Calculated properties

Crystal & Space group & System & Theory & Remark & Fermi-surface average of v_F [10⁵ m/s] \\
\hline
tetragonal AgCuSn & I4mm, no. 107 & - & LDA (VWN) & doubtful & 10.53 \\
orthorhombic AlCuPt2 & Pmmm, no. 47 & - & GAM & doubtful & 8.337 \\
tetragonal HfMoNiTi & P4mm, no. 99 & - & vdW-DF3-opt2 & doubtful & 3.114 \\
HfPd & P4/nmm & - & DFT (r2SCAN) & doubtful & 2.689 \\
Nb2CrRu & Fm-3m & - & N12-SX & doubtful & 5.695 \\
MoRu & Pmma & - & DFT (r2SCAN) & doubtful & 3.669 \\
CaCu & R-3m & - & MS1 & doubtful & 5.446 \\
cubic Ag3Pt & Pm-3m, no. 221 & - & DFT (r2SCAN) & - & 9.449 \\
cubic GeLa3 & Pm-3m, no. 221 & on the lattice of La3Sn & DFT (r2SCAN) & doubtful & 3.499 \\
monoclinic MoNi & P21/m, no. 11 & - & mBEEF & doubtful & 3.411 \\
L12 TiPt3 & Pm-3m & - & r²SCAN-L & - & 2.340 \\
tetragonal AgCa2Sn & P4/mmm, no. 123 & - & DFT (r2SCAN) & doubtful & 7.399 \\
cubic Ga3Rh & Pm-3m, no. 221 & - & LDA (VWN) & doubtful & 4.245 \\
tetragonal MoTa2Zn & P4/mmm, no. 123 & - & WC & doubtful & 3.860 \\
tetragonal ordered PtIn0.5Ga0.5 & P4/mmm, no. 123 & - & optPBE-vdW & doubtful & 7.188 \\
tetragonal HfIn2Zn & P4/mmm, no. 123 & - & WC & doubtful & 6.936 \\